Computed values

crystal  space group  case  method  remark  result  experiment
Re2GaC  P-6m2  -  rev-vdW-DF2  doubtful: it includes the strain energy of another functional's geometry  total energy with respect to the P63/mmc structure -152.9 meV atom⁻¹  -
SrBi3Fe3TiO12  R3  -  HSE06  -  formation energy from the elements -1.9 eV/atom  -
FeIrSe3  Cmc2_1  -  PBEsol  -  ρ_calc 9.630 g cm⁻³; ⟨dNN⟩ 2.363 Å; a 3.546 Å; cell parameter along the b axis 19.03 Å; c-axis length 4.957 Å; average distance from the Ir site to its 7 nearest neighbors 2.547 Å  -
C2I4O2Pt2  C2/c  -  rVV10  doubtful  hole effective mass (harmonic mean over directions) 1.997 m0  -
CuZnAs  P6_3mc  -  PBEsol  -  DOS near EF (about ±0.2 eV) 0.094 states/eV per atom; modulus of rigidity (Hill average) 27.26 GPa; VRH-averaged elastic modulus E 73.56 GPa; elastic tensor component C11 158.2 GPa; elastic tensor component C12 92.08 GPa; elastic tensor component C13 42.71 GPa  -
ordered WSe0.25Te1.75  Pm  +0.8% uniaxial strain parallel to [100]  HSE06@PBE  -  theoretical smallest valence-to-conduction band gap at the same k-point 1.186 eV  -
ScCuV2O7  C2  -  PBEsol  doubtful: it relaxed to a cell whose proportions differ from the given one's by over 8%  formation energy from the elements -2.4 eV/atom  -
silver indium diselenide  P4_2/m  +0.5% uniaxial strain parallel to [100]  DD-r2SCANH  -  theoretical VBM–CBM gap 4.0 eV  unstrained AgInSe2 (chalcopyrite, I-42d): band gap = 1.24 eV (300 K)
Li2MnCl4  I-42m  -  SOGGA  -  average volume per atom 23 Å³ per atom  -
Cd3ZnSeTe3  P3m1  -  PBEsol+D3(BJ)  doubtful: it includes the strain energy of another functional's geometry  formation energy from the elements -0.3 eV/atom  -
Cd2GeSiAs4  I-42m  -  r2SCAN  -  ρ_calc 5.242 g cm⁻³; ⟨dNN⟩ 2.463 Å; a 5.677 Å; c-axis length 12.29 Å; average distance from the Ge site to its 4 nearest neighbors 2.496 Å  -
Ag12Ga3Au  Fmm2  -  PET-MAD-S 1.6 (machine-learned potential)  -  lowest q = 0 optical phonon frequency ν_opt (minus sign if imaginary) 55.09 1/cm  -
CoPt2Ni9  P4/mmm  uniaxial strain ∥ [100]: +1.6%, transverse dimensions constant  PBEsol  -  DOS near EF (about ±0.4 eV) 1.464 states/eV per atom; DOS spin polarization near EF -57.83 %; largest atomic spin magnetic moment 1.806 Bohr magnetons; energy difference ΔE with respect to the unstrained lattice 2.629 meV atom⁻¹; stress along the uniaxial loading direction (positive for tension) 4.893 GPa  -
Pd3Al  Pm-3m  on the lattice of Pd3Sn  r2SCAN  -  bulk modulus B 104 GPa  -
CoPd4Zn  P4/mmm  -  PBEsol  -  Poisson's ratio (Voigt–Reuss–Hill average) 0.342; vL (polycrystal) 5.049 km/s; aggregate shear-wave velocity VS 2.475 km/s; elastic-constant Debye temperature TD 346.2 K  -
Zr3TaIn2C2  P3m1  -  SevenNet-l3i5 (machine-learned potential)  -  average volume per atom 18 Å³ per atom  -
SrScS2  R-3m  at the lattice parameters of CaScS2  PET-OMAD-S (machine-learned potential)  -  bulk modulus B 109 GPa  -
Hf6NiGa2  P-62m  -1.5% uniaxial strain parallel to [0001]  r2SCAN  -  mean transverse strain ε_trans 0.390 %  -
Ta2Nb2SiC2  R3m  -  PET-OMat-S (machine-learned potential)  without LO-TO splitting  highest-frequency Γ mode without LO–TO splitting 660 1/cm  -
C26H8F4N4S2  P2_1/c  P = 1 GPa  rVV10  doubtful: the cell isn't fully relaxed  electron effective mass 1.59 m0  -
LiHg2GaSe4  I-4  -  PBEsol  -  theoretical smallest valence-to-conduction band gap at the same k-point 0.637 eV  -
In4AlPBi4  Imm2  -  PBEsol  -  formation energy from the elements 0.0 eV/atom  -
Sr2MnReO6  Fm-3m  P = 16 GPa  LAK  -  total magnetic moment per atom 0.3 μB per atom  Sr2MnReO6 (double perovskite, P21/c) at ambient pressure: saturation moment per atom = 0.28 μB (4.2 K, at 5 T)
ZnMn2TiO6  R3  +1.5% equibiaxial strain in (0001), other strain components zero  PBEsol+DMFT  -  highest long-lived on-site d-electron moment in the paramagnetic (PM) phase 4.798 Bohr magnetons; largest instantaneous d-shell moment m_inst 4.819 Bohr magnetons  -
Y3Si7  Cmmm  at the lattice parameters of Y3Ge7  r2SCAN  -  theoretical VBM–CBM gap 0.0 eV  -
W3Se4  R-3  -  MACE-MPA-0 (machine-learned potential)  -  lowest q = 0 optical phonon frequency ν_opt (minus sign if imaginary) 59.36 1/cm  -
chalcopyrite magnesium silicon diphosphide  -  -1.5% uniaxial strain parallel to [110]  MS-B86bl  -  hole effective mass (harmonic mean over directions) 0.398 m0  -
MgCd2Zn2O5  F222  -  PBEsol  -  theoretical VBM–CBM gap 0.4 eV  -
Mg2Al2Se5  P-3m1  P = 2 GPa  HSE06+D3  -  theoretical smallest valence-to-conduction band gap at the same k-point 2.361 eV; hole effective mass (harmonic mean over directions) 0.641 m0  -
TeAsBr  C2/m  -  evGW0@r2SCAN  -  theoretical VBM–CBM gap 1.1 eV  -
MnGe2SSe2  Imm2  -  SOGGA11  -  average volume per atom 20 Å³ per atom  -
Sn3SSe3Te2  P3m1  P3m1 order with 12% unlike pairs  rev-vdW-DF2  -  DOS near EF (about ±0.4 eV) 0.365 states/eV per atom; configurational energy relative to the ordered P3m1 structure containing 25% unlike pairs 0.070 meV atom⁻¹  -